Computed values

* Ti4NbC3N2 (C2/m), (31-2) surface: r²SCAN surface energy γ 1.64 J m-2